DFT results

compound  space group  system  functional  remark  result
monoclinic LaMoO4  C2/c  -  HSE  -  magnetic moment 0.00 μB/atom
CuAu-type InGaAs2  -  neutral vacant indium site (VIn)  r²SCAN  unsure  change of the net moment by a vacancy 0.00 μB
InSb3Se6  P21/m  -  a fit to the RPA's screening (on r2SCAN's bands)  -  inverse range of the screening 1.18 Å⁻¹
rhombohedral Sm2Ga2Se  R-3m  -  r²SCAN  4f moments left out  magnetic moment 0.00 μB/atom